low-density non-crystalline InGaZnO4 (mass density 5.53 g/cm³), Ga atom (bonded to 4 O at 1.83 to 1.87 Å), defect-free, quenched sample 4
functional: HSE06 on r²SCAN geometries
remark: such values missed their lab check; a learned potential made the glass
quadrupole coupling C_Q of ⁷¹Ga: -5.5 MHz

Ga2O3 in the amorphous state, Ga atom (bonded to 4 O at 1.84 to 1.90 Å), defect-free, quenched sample 1
functional: LAK on r²SCAN geometries
remark: such values missed their lab check; a learned potential made the glass
quadrupole coupling C_Q of ⁷¹Ga: 15.7 MHz